Task: estimate the rev-vdW-DF2 with HSE06 band edges result for a Si-on-Ga substitution (Si_Ga) in β-gallium oxide (space group No. 12) (at the 4i position with 4 O nearest neighbours, average bond length 1.85 Å, with elemental reservoirs) (remark: not checked against measurements).
Answer: formation energy with the Fermi level at midgap -3.23 eV and favoured charge state with the Fermi energy at the middle of the band gap 1 e

Task: estimate the binary-encounter-Bethe (BEB) theory on Hartree-Fock orbitals with an ωB97M-V threshold result for gaseous SiF4(NMe3) (name: tetrafluoro(trimethylamine)silicon) (remark: not checked against measurements).
Answer: maximum total EI cross section 15.0 Å² and electron energy at the ionization cross section maximum 98 eV

Q: What does RPBE//rev-vdW-DF2 give for the reaction Co(tmeda)Cl2* + Si* → Co(tmeda)Cl* + SiCl* on Co/Si-terminated CoSi(100) precovered with 14.1 Si per nm² (1.56 nm² cell, tmeda: tetramethylethylenediamine) (remark: the surface itself rearranges; the clean surface was searched harder than the layer; it binds differently on the clean surface; the clean surface's cell may differ in width)?
A: The ΔΔE_TS (covered − clean, each vs. gas phase) is 1.62 eV.

Task: estimate the PBE0-D3(BJ) on r2SCAN+rVV10 geometries result for one CH4 molecule in OSG (SiCOH) with one methyl group per three Si atoms (modeled as Si30C10O55H30) (remark: not checked against measurements; the glass is a bond-switching model).
Answer: energy of solution at the energetically preferred site (w.r.t. the free gas, negative means bound, median of 5 model cells) -0.29 eV

Q: What does r2SCAN meta-GGA give for wurtzite ZnO with Be on 25% of the cation sites ((0001) film at 0% biaxial strain, one quasi-random Zn36Be12O48 cell, single domain) (remark: not checked against measurements)?
A: The elastic tensor component C11 is 243 GPa, the elastic tensor component C12 is 129 GPa, the elastic tensor component C13 is 112 GPa, the elastic tensor component C33 is 248 GPa and the elastic tensor component C44 is 52 GPa.

Q: What does PBEsol on HSE06 geometries give for the model's 87 Si atoms bonded to four Si in the Si in a stack of SiO2 on Si(001) (model 3) (remark: atoms' shifts narrowly missed their lab check; one small model of the interface; the frozen core made Si's shifts 12% too large in test molecules)?
A: The average Si 2p binding-energy shift in the initial-state approximation, referenced to the mean of the interior Si atoms is -0.04 eV, the minimum initial-state ΔBE(Si 2p) vs. mean line in the Si interior is -0.48 eV and the maximum initial-state Si 2p CLS with respect to the Si-interior average is 0.20 eV.

Q: What does r2SCAN-D4/SMD//B3LYP-D4 with no outer waters give for the aqueous conversion of [MoO(O2)2(OH)]⁻ (roughly pentagonal pyramidal, singlet, ligand bound by 4 O) to [MoO(O2)2(OH)(H2O)]⁻ (pentagonal bipyramidal, singlet, ligand bound by 4 O) (balanced by liquid water; ligand, in any protonation state: peroxide) (remark: not checked against measurements)?
A: The standard Gibbs energy change (ΔG°, 25 °C) is 4.4 kJ mol⁻¹.

Task: estimate the r2SCAN+rVV10 result for tetragonal (P42/nmc) ZrO2 with Y on 3.12% of the cation sites and V on 3.12% of the cation sites (stress-free, one quasi-random Zr30YVO64 cell).
Answer: effective coordination number of Y 7.8, mean bond length around Y 2.305 Å, effective coordination number of Zr 6.6, mean bond length around Zr 2.152 Å, effective coordination number of V 4.0 and mean bond length around V 1.740 Å